Simulation summary

Ag2 Al4 Cu1 Ir1 in P3m1, #156, Au incorporated on the Ir sublattice (Au_Ir), substituted fraction x = 1/4 by HSE06 -> substitution energy E_sub 1.09 eV
HC2N3 in Cmc21, (110) surface, 11.6 Å film by r2SCAN+D3(BJ)-ATM -> EA 3.46 eV
As2 C2 Hf1 Ta3 in P3m1, #156, (11-20) slab, thickness t = 6.6 Å by r2SCAN -> E_vac − EF 4.19 eV
MoPtNi2 in I4/mmm, (100) surface, 7.5 Å film by mBEEF (remark: doubtful: it includes the strain energy of another functional's geometry) -> γ_surf 2.50 J/m2